At the r2SCAN level, MoTaAs2 in Imm2, No. 44 ((100) in-plane biaxial strain of -2%) shows a resistivity ρ at 300 K of 25.4 micro-ohm cm.
At the PBEsol level, SnInY2 in Amm2, No. 38 shows a resistivity ρ at 300 K of 34.4 micro-ohm cm.
According to PBEsol, fluorite-type cobalt disilicide (-3% uniaxial strain parallel to [111]) has a resistivity ρ at 300 K of 9.3 micro-ohm cm. In the lab, unstrained CoSi2 (fluorite, Fm-3m) shows a resistivity of 15 μΩ cm (298 K, approximate).
According to PBEsol, Pd2Ta in Immm, No. 71 has a resistivity ρ at 300 K of 14.3 micro-ohm cm.